We ran DFT-r2SCAN on trigonal HgScRbBr6 [P312, No. 149] and found that its volume per atom is 36.9 Å³ per atom.

When monoclinic Zn2HgCd3Te6 [Pm, No. 6] is calculated with DFT-r2SCAN, the calculated largest energy gap near the Fermi level is 0.848 eV and the calculated energy of the lowest unoccupied state relative to the highest occupied state is 0.848 eV.

When tetragonal Pt3RuY4 [P4/mmm, No. 123] is calculated with vdW-DF2, the density of states N(E) averaged over approximately EF ± 0.4 eV is 0.466 states/eV per atom.

We ran vdW-DF on the (100) surface of tetragonal InBa2O3Cl [P4/nmm, No. 129] (4.2-Å-thick slab) and found that its calculated electronic band gap is 1.85 eV.

When As substituting for Sb in ZrPd2Sb [P63/mmc] (1 in 8) is calculated with DFT-HSE06, the density of states N(E) averaged over approximately EF ± 0.4 eV is 0.427 states/eV per atom.

We ran DFT-r2SCAN on Al4GaSb3Se3 [Pmm2] and found that its mean Ga–neighbor distance (4 nearest neighbors) is 2.629 Å.

We ran WC on the (100) surface of tetragonal Ga3RhSr [I4mm, No. 107] (10.8-Å-thick slab) (remark: doubtful: it includes the strain energy of another functional's geometry) and found that its specific surface energy is 1.01 J/m².

When a substitutional tellurium impurity at the sulfur site in monoclinic AuAgS [P2_1/m, No. 11] (sublattice concentration 1/12) is calculated with SG4 (remark: doubtful: it includes the strain energy of another functional's geometry), the substitution energy E_sub is 0.24 eV.

We ran DFT-r2SCAN on CsKPtTe2 [Imm2] (remark: doubtful) and found that its CBM effective mass is 0.50 m0.

We ran PBEsol+DMFT on tetragonal InFeZr2 [P4/mmm, No. 123] and found that its largest screened d-shell local moment in the paramagnetic phase is 0.739 μ_B, its highest instantaneous on-site magnetic moment of the d electrons is 1.835 μ_B and its quasiparticle mass enhancement is 1.670.

When monoclinic Cu2CaSiSe3Te [Cm, No. 8] is calculated with DFT (LDA), the hole effective mass mh* harmonically averaged over directions is 0.542 m0.

When the (11-20) surface of trigonal RuNb2 [P-3m1, No. 164] (6.7-Å-thick slab) is calculated with DFT-PBEsol (remark: doubtful), the density of states N(E) averaged over approximately EF ± 0.2 eV is 0.921 states/eV per atom.

We ran DFT-PBEsol on the (11-20) surface of hexagonal CuSrAs [P-6m2, No. 187] (10.4-Å-thick slab) and found that its workfunction is 3.37 eV.

We ran DFT-PBEsol on the (110) surface of cubic GaZnPdRh [F-43m, No. 216] (12.7-Å-thick slab) and found that its density of states N(E) averaged over approximately EF ± 0.2 eV is 0.339 states/eV per atom.

We ran DFT-PBEsol on orthorhombic Zn2PdBa [Cmcm, No. 63] and found that its volume per atom is 22.5 Å³ per atom.

We ran DFT-HSE06 on the (11-20) surface of Mg4Pt2GaSi [P-6m2] (4.3 Å film) and found that its workfunction is 3.88 eV.